Calculated properties

compound, theory, remark, result
Fm-3m La(100) on Pa-3 PtAs2(100), r2SCAN+rVV10 with HSE06 band edges, this method failed a lab check: a barrier's change between two metals on one substrate, electron barrier 0.277 eV
tetragonal MoSi2 (101)/orthorhombic SiB3 (010) interface, r2SCAN+rVV10, this method failed a lab check: work of separation, work of separation 2.85 J/m²
PtSSe/ZrSe2 bilayer, HSE06 with r2SCAN's spin-orbit shift, -, calculated lower sheet's gap 1.08 eV; calculated upper sheet's gap 2.11 eV
Pm-3m KMnF3(100) on F-43m GaSb(100), r2SCAN+rVV10, -, work of separation 0.797 J/m²; shortest distance across 1.96 Å; interface dipole -1.21 eV